Calculated properties

Formula	Symmetry	Theory	Result
YFe2B2C	I4/mmm	r²SCAN	carbon 2p occupation number per atom 3.3; normalized first moment of the occupied C 2p projected density of states about E_F -4.89 eV
La2MnScS5	Cmc21	r²SCAN	lanthanum 5d occupation number per atom 1.8; lanthanum 4f occupation number per atom 0.2; normalized first moment of the occupied La 4f projected density of states about E_F -3.32 eV; manganese 3d occupation number per atom 5.4; normalized first moment of the occupied Mn 3d projected density of states about E_F -4.11 eV; scandium 3d occupation number per atom 1.7